First-principles data

Compound, Space group, Method, Result
NbPo3, Cmcm, PBEsol, "logarithmic mean energy of the phonons that couple, with spin-orbit coupling 10.6 meV; product of λ and the phonons' mean square energy, with spin-orbit coupling 72 meV²"
Nb6InSb, "Pm-3, cubic", PBEsol, "logarithmic mean energy of the phonons that couple, with spin-orbit coupling 15.3 meV; London penetration depth without defects, with spin-orbit coupling 85 nm; coherence length without defects, with spin-orbit coupling 9.0 nm; spread of the superconducting gap over the Fermi surface, with spin-orbit coupling 35 %; product of λ and the phonons' mean square energy, with spin-orbit coupling 370 meV²"
ThTl3, "Pm-3m, cubic", PBEsol, "logarithmic mean energy of the phonons that couple, with spin-orbit coupling 7.8 meV; London penetration depth without defects, with spin-orbit coupling 44 nm; coherence length without defects, with spin-orbit coupling 553 nm; spread of the superconducting gap over the Fermi surface, with spin-orbit coupling 23 %; product of λ and the phonons' mean square energy, with spin-orbit coupling 44 meV²"